Calculated properties

| crystal | space group | case | theory | net magnetization [μB/atom] |
|---|---|---|---|---|
| RuCo2NiAl2 | P3m1 | at 7.5 GPa | DFT (r2SCAN) | 0.41 |
| CrNi2 | Fmmm | - | MS1 | 0.15 |